Calculated properties

Compound & System & Functional & Remark & Adsorption energy, defined as E(adsorbate/surface) − E(surface) − E(free adsorbate) [eV] \\
\hline
dicobalt hexacarbonyl tert-butylacetylene adsorbed on fluorinated bixbyite In2O3(111), with 3.4 bridging F per nm² & molecular adsorption, coverage 0.56 nm⁻² & rev-vdW-DF2//r²SCAN+rVV10 & not checked against measurements & -0.81 \\